Simulation summary

1. C2 Ge7 Sn1(100) surface (#119), 7.4 Å thin film: DFT-LDA work function 4.6 eV
2. Au4Si (C2221), (001) surface, 11.7 Å film: HSE12s work function 4.9 eV